Calculated properties

As₂O₃ [C2], 2D slab, 2-layer by rVV10 → cleavage energy 0.28 J/m2
SrAu2Ga2Sn [P-3m1], (11-20) surface, 9.0 Å film by v2-sregTM → density of states within about 0.2 eV of the Fermi level 0.407 states/eV per atom